According to EAM (force field), Co3Pd2Pt3 in P3m1 has a volume per atom of 13 Å³/atom.
According to MACE-MPA-0 (machine-learned potential), AlTiTaO6 in P4_2nm has an enthalpy of formation of -3.1 eV/atom.
According to WC, TiSnS4 in I-4 has a calculated energy gap of 0.9 eV.
At the r²SCAN level, MgHgS2 in C2/c (remark: doubtful) shows an average electron effective mass of 0.30 m0.
At the DFT-LDA level, LaFeSi in P4/nmm (+1.5% biaxial strain in the (100) plane) shows a N(E) within ~0.2 eV of EF of 0.920 states/eV per atom.
At the DFT-LDA level, Ti2Co in I4/mmm ([110] axis strained uniaxially by +2.4%) shows a N(E) within ~0.2 eV of EF of 0.983 states/eV per atom, a Fermi velocity averaged over the Fermi surface of 2.572 10⁵ m/s and a max. atomic spin moment ms of 0.000 μ_B.
At the GGA-PBEsol level, RbMoBr6 in R-3m shows an enthalpy of formation of -1.0 eV/atom.
At the r²SCAN level, SnPbTi2O6 in Amm2 shows an average electron effective mass of 0.99 m0.
According to PET-OMAD-S (machine-learned potential), Pt2Cu3Al2 in R3m (remark: without LO-TO splitting) has a highest phonon wavenumber at q = 0 (without LO–TO splitting) of 342 cm^-1.
According to PBEsol+DMFT, NiAs-type VS (at a pressure of 2.5 GPa) has a largest lasting magnetic moment of any d shell in the paramagnetic regime of 0.443 μ_B, a max. d-shell μ_inst of 1.950 μ_B and a quasiparticle mass renormalization of 1.491.
At the GGA-PBEsol level, MnCu5Sb in P4/mmm shows an enthalpy of formation of 0.2 eV/atom.
According to r²SCAN, Tl2YBiS4 in P-1 has a N(E) within ~0.4 eV of EF of 0.281 states/eV per atom.
Experimentally, unstrained ZrS2 (C6 (CdI2 type), P-3m1) has a density of 3.87 g/cm³ (298 K). At the HSE06+D3 level, ZrS2 in P6_3mc ((0001) biaxial strain, ε = -0.5%) shows a unit cell dimension a of 3.644 angstrom, a unit-cell parameter c of 12.16 angstrom, a ρ of 3.689 g/cm³, a mean nearest-neighbour (NN) spacing of 2.552 angstrom, a smallest first-neighbour distance of zirconium of 2.552 angstrom and a longest center-to-vertex distance in the Zr coordination polyhedron of 2.553 angstrom.
According to SG4, In3Ga4Sb4As3 in R3m has a volume per atom of 28 Å³/atom.
At the r²SCAN level, MnCo4Te6 in R-3 (-3% biaxial strain in the (0001) plane) (remark: not the ground state) shows a net magnetization of 0.7 μ_B/atom.
According to MACE-MPA-0 (machine-learned potential), Pb2LaTaO6 in R-3 has a volume per atom of 16 Å³/atom.
According to OFR2, WAs2 in Pa-3 has a N(E) within ~0.4 eV of EF of 1.293 states/eV per atom and an energy difference ΔE with respect to the C2/m phase of 632.9 meV per atom.
According to SevenNet-0+D3(BJ) (machine-learned potential), Cs2CdS2 in Ibam (remark: without LO-TO splitting) has a highest phonon wavenumber at q = 0 (without LO–TO splitting) of 247 cm^-1.
At the HSE06+D3 level, C2N4O4Te3 in C2/c (at a pressure of 3 GPa) shows a unit cell dimension a of 13.82 angstrom, a lattice parameter b of 8.834 angstrom, a unit-cell parameter c of 8.308 angstrom, a ρ of 4.335 g/cm³, a mean nearest-neighbour (NN) spacing of 1.508 angstrom and a smallest first-neighbour distance of carbon of 1.382 angstrom.
At the GGA-PBEsol level, Pb2SiS4 in Ama2 shows a directionally averaged hole effective mass (harmonic mean) of 0.856 m0.
According to MN15-L, ZrTa2Fe3 in P4/mmm (+2.4% biaxial strain in (001), no Poisson relaxation) has a N(E) within ~0.2 eV of EF of 0.638 states/eV per atom, a spin polarisation of the electronic states near the Fermi level of 7.65 % and a max. atomic spin moment ms of 2.632 μ_B.
According to HSE, InGa6As7 in R3m ((0001) biaxial strain, ε = -1.6%) has a calculated minimum vertical band gap of 1.017 eV.
At the MACE-MPA-0 (machine-learned potential) level, LaLuAl2O6 in P-3m1 shows a volume per atom of 12 Å³/atom.
According to HSE, GdAgS2 in R-3m has a max. atomic spin moment ms of 6.861 μ_B.